Computed values

LAK on r2SCAN geometries gives a Zn atom (bonded to 4 O; 3.71 Å from the defect) at interstitial H (charge -1; as a hydroxyl; nearest metals Zn at 2.1 Å, Ga at 2.4 Å, In at 2.5 Å, Zn at 2.6 Å and Zn at 2.7 Å) in InGaZnO4 in the amorphous state (remark: such values missed their lab check; a learned potential made the glass; metals trap two of the electrons, and in HSE06 such forms are almost never as stable as charge +1; includes a lasting rearrangement of the glass) a quadrupole coupling C_Q of ⁶⁷Zn of 33.7 MHz. DFT (r2SCAN) predicts that a Zn atom (bonded to 4 O; 3.77 Å from the defect) at an O vacancy holding two H (charge +2; as one H on metal and a hydroxyl; the missing O was bonded to 2 In and 2 Zn; nearest metals In at 2.0 Å, Zn at 2.5 Å, In at 2.8 Å, Zn at 3.1 Å and Zn at 3.5 Å) in amorphous In-Ga-Zn-O (In:Ga:Zn = 1:1:2) (remark: such values missed their lab check; a learned potential made the glass) has a quadrupole coupling C_Q of ⁶⁷Zn of -18.6 MHz and a field-gradient asymmetry η of 0.89. DFT (r2SCAN) predicts that a Zn atom (with a share of the trapped electrons; neighbours O at 2.02, 2.02 and 2.05 Å; nearest metal In at 2.71 Å; 1.7 Å from the defect) at an O vacancy (charge 0; the missing O was bonded to 2 In and 3 Zn; nearest metals Zn at 1.7 Å, In at 2.0 Å, Zn at 2.2 Å, Zn at 2.6 Å and In at 2.6 Å) in amorphous In-Zn-O with In:Zn = 1:1 (remark: such values missed their lab check; a learned potential made the glass) has a quadrupole coupling C_Q of ⁶⁷Zn of 14.3 MHz and a field-gradient asymmetry η of 0.71. HSE06 on r2SCAN geometries predicts that a Zn atom (bonded to 4 O; 2.99 Å from the defect) at interstitial H (charge +1; as a hydroxyl; nearest metals Zn at 2.6 Å, Zn at 2.7 Å, Zn at 2.8 Å, Zn at 3.0 Å and Zn at 3.0 Å) in amorphous Ga-Zn-O with Ga:Zn = 1:5 (remark: such values missed their lab check; a learned potential made the glass; includes a lasting rearrangement of the glass) has a quadrupole coupling C_Q of ⁶⁷Zn of -20.5 MHz. r2SCAN with semicore states gives a Zn atom (bonded to 4 O at 1.91 to 2.13 Å) in amorphous In-Zn-O with In:Zn = 2:1 (pristine, quenched model 2) (remark: such values missed their lab check; a learned potential made the glass) a quadrupole coupling C_Q of ⁶⁷Zn of 25.7 MHz. LAK on r2SCAN geometries predicts that a Zn atom (bonded to 4 O; 2.28 Å from the defect) at interstitial H (charge -1; as a hydroxyl; nearest metals Zn at 2.3 Å, Zn at 2.4 Å, Zn at 2.5 Å, Zn at 2.7 Å and Zn at 2.9 Å) in amorphous In-Zn-O with In:Zn = 1:3 (remark: such values missed their lab check; a learned potential made the glass; it may ionize in a larger cell; metals trap two of the electrons, and in HSE06 such forms are almost never as stable as charge +1; includes a lasting rearrangement of the glass) has a quadrupole coupling C_Q of ⁶⁷Zn of -17.3 MHz. HSE06 on r2SCAN geometries predicts that a Zn atom (bonded to 5 O; 3.55 Å from the defect) at an O vacancy (charge 0; the missing O was bonded to 1 In, 2 Ga and 1 Zn; nearest metals Ga at 1.6 Å, Ga at 1.7 Å, Zn at 1.8 Å, In at 2.8 Å and Ga at 3.2 Å) in amorphous In-Ga-Zn oxide (In:Ga:Zn = 1:3:6) (remark: such values missed their lab check; a learned potential made the glass) has a quadrupole coupling C_Q of ⁶⁷Zn of 24.3 MHz. LAK on r2SCAN geometries predicts that a Zn atom (bonded to 4 O; 3.32 Å from the defect) at an O vacancy (charge 0; the missing O was bonded to 1 In and 3 Zn; nearest metals In at 1.9 Å, Zn at 2.0 Å, Zn at 2.5 Å, Zn at 2.6 Å and Zn at 3.3 Å) in amorphous In-Zn-O with In:Zn = 1:2 (remark: such values missed their lab check; a learned potential made the glass; the structure isn't a minimum in HSE06; includes a lasting rearrangement of the glass; the sign means little, as η is near 1) has a quadrupole coupling C_Q of ⁶⁷Zn of -10.8 MHz. HSE06 on r2SCAN geometries predicts that a Zn atom (neighbours O at 1.95, 1.99, 2.01 and 2.06 Å; H at 1.86 Å; nearest metal Zn at 2.85 Å; 1.86 Å from the defect) at interstitial H (charge -1; as H on metal; nearest metals Zn at 1.9 Å, In at 2.0 Å, In at 2.2 Å, Zn at 3.2 Å and Ga at 3.3 Å) in amorphous In-Ga-Zn-O (In:Ga:Zn = 5:1:6) (remark: such values missed their lab check; a learned potential made the glass; usually not the lowest form at this charge) has a quadrupole coupling C_Q of ⁶⁷Zn of -14.6 MHz and a field-gradient asymmetry η of 0.51. HSE06 on r2SCAN geometries predicts that a Zn atom (bonded to 4 O at 1.91 to 2.07 Å) in amorphous In-Ga-Zn-O (In:Ga:Zn = 2:1:2) (pristine, quenched model 1) (remark: such values missed their lab check; a learned potential made the glass) has a quadrupole coupling C_Q of ⁶⁷Zn of 21.3 MHz. HSE06 on r2SCAN geometries predicts that a Zn atom (bonded to 5 O; to 4 O without the defect; 2.59 Å from the defect) at interstitial H (charge -1; as a hydroxyl; nearest metals Zn at 2.5 Å, In at 2.5 Å, Zn at 2.6 Å, Zn at 2.6 Å and In at 2.7 Å) in amorphous In-Ga-Zn oxide (In:Ga:Zn = 1:1:4) (remark: such values missed their lab check; a learned potential made the glass; it may ionize in a larger cell; metals trap two of the electrons, and in HSE06 such forms are almost never as stable as charge +1; includes a lasting rearrangement of the glass) has a quadrupole coupling C_Q of ⁶⁷Zn of 22.4 MHz. r2SCAN with semicore states gives a Zn atom (bonded to 5 O at 1.92 to 2.49 Å) in amorphous Ga-Zn-O with Ga:Zn = 2:1 (pristine, quenched model 2) (remark: such values missed their lab check; a learned potential made the glass) a quadrupole coupling C_Q of ⁶⁷Zn of 21.2 MHz. r2SCAN with semicore states gives a Zn atom (bonded to 5 O at 2.01 to 2.31 Å) in amorphous In-Ga-Zn-O (In:Ga:Zn = 3:1:2) (pristine, quenched model 2) (remark: such values missed their lab check; a learned potential made the glass) a quadrupole coupling C_Q of ⁶⁷Zn of 22.8 MHz. DFT (r2SCAN) gives a Zn atom (bonded to 4 O at 1.86 to 2.13 Å) in amorphous In-Ga-Zn-O (In:Ga:Zn = 4:2:3) (pristine, quenched model 6) (remark: such values missed their lab check; a learned potential made the glass) a quadrupole coupling C_Q of ⁶⁷Zn of 30.4 MHz and a field-gradient asymmetry η of 0.47. LAK on r2SCAN geometries predicts that a Zn atom (bonded to 5 O at 2.01 to 2.15 Å) in amorphous In-Ga-Zn-O (In:Ga:Zn = 2:1:1) (pristine, quenched model 1) (remark: such values missed their lab check; a learned potential made the glass) has a quadrupole coupling C_Q of ⁶⁷Zn of -8.7 MHz. LAK on r2SCAN geometries predicts that a Zn atom (bonded to 4 O at 1.97 to 2.06 Å) in amorphous In-Ga-Zn oxide (In:Ga:Zn = 10:1:1) (defect-free, quenched sample 2) (remark: such values missed their lab check; a learned potential made the glass) has a quadrupole coupling C_Q of ⁶⁷Zn of -5.8 MHz. HSE06 on r2SCAN geometries predicts that a Zn atom (bonded to 4 O at 1.87 to 2.03 Å) in amorphous In-Ga-Zn oxide (In:Ga:Zn = 1:3:2) (defect-free, quenched sample 5) (remark: such values missed their lab check; a learned potential made the glass) has a quadrupole coupling C_Q of ⁶⁷Zn of -17.2 MHz. r2SCAN with semicore states gives a Zn atom (bonded to 4 O at 1.94 to 2.03 Å) in amorphous In-Ga-Zn-O (In:Ga:Zn = 4:1:1) (pristine, quenched model 3) (remark: such values missed their lab check; a learned potential made the glass) a quadrupole coupling C_Q of ⁶⁷Zn of 23.4 MHz. LAK on r2SCAN geometries predicts that a Zn atom (bonded to 4 O at 1.88 to 2.04 Å) in amorphous Ga-Zn oxide (Ga:Zn = 1:2) (defect-free, quenched sample 1) (remark: such values missed their lab check; a learned potential made the glass) has a quadrupole coupling C_Q of ⁶⁷Zn of -23.5 MHz. DFT (r2SCAN) gives a Zn atom (bonded to 4 O; 2.66 Å from the defect) at an O vacancy holding two H (charge +2; as one H on metal and a hydroxyl; the missing O was bonded to 3 In and 1 Ga; nearest metals Ga at 1.8 Å, In at 2.3 Å, In at 2.3 Å, In at 2.3 Å and In at 3.5 Å) in amorphous In-Ga-Zn oxide (In:Ga:Zn = 5:1:3) (remark: such values missed their lab check; a learned potential made the glass; the sign means little, as η is near 1) a quadrupole coupling C_Q of ⁶⁷Zn of 17.3 MHz and a field-gradient asymmetry η of 0.99. LAK on r2SCAN geometries predicts that a Zn atom (bonded to 4 O; 2.90 Å from the defect) at interstitial H (charge +1; as a hydroxyl; nearest metals Zn at 2.5 Å, Zn at 2.5 Å, Zn at 2.5 Å, Zn at 2.6 Å and Zn at 2.7 Å) in amorphous In-Zn oxide (In:Zn = 1:5) (remark: such values missed their lab check; a learned potential made the glass; the sign means little, as η is near 1) has a quadrupole coupling C_Q of ⁶⁷Zn of -18.0 MHz. r2SCAN with semicore states gives a Zn atom (bonded to 4 O at 1.90 to 2.04 Å) in amorphous In-Ga-Zn oxide (In:Ga:Zn = 2:1:3) (defect-free, quenched sample 2) (remark: such values missed their lab check; a learned potential made the glass) a quadrupole coupling C_Q of ⁶⁷Zn of -17.4 MHz. HSE06 on r2SCAN geometries gives a Zn atom (bonded to 4 O; 3.77 Å from the defect) at interstitial H (charge -1; as a hydroxyl; nearest metals Ga at 2.2 Å, Ga at 2.4 Å, Zn at 2.4 Å, Zn at 2.6 Å and Zn at 2.7 Å) in amorphous Ga-Zn oxide (Ga:Zn = 1:1) (remark: such values missed their lab check; a learned potential made the glass; metals trap two of the electrons, and in HSE06 such forms are almost never as stable as charge +1; includes a lasting rearrangement of the glass) a quadrupole coupling C_Q of ⁶⁷Zn of 17.8 MHz.